First-principles data

Formula; Space group; System; Functional; Mean hole mass in HSE06 [mₑ]
orthorhombic BeGa₂O₄; #62; carriers: holes; HSE06 with spin-orbit coupling where it matters, averaged at 300 K, over all directions; 1.56